Calculated properties

amorphous gallium zinc oxide with an atomic Ga:Zn ratio of 1:5, Zn atom (bonded to 4 O and 1 H; to 4 O without the defect; 1.80 Å from the defect) at interstitial H (charge -1; as H on metal; nearest metals Zn at 1.6 Å, Zn at 1.8 Å, Zn at 3.0 Å, Zn at 3.0 Å and Zn at 3.2 Å) | LAK on r2SCAN geometries (remark: such values missed their lab check; a learned potential made the glass; usually not the lowest form at this charge) | ⁶⁷Zn NQCC (C_Q): 13.2 MHz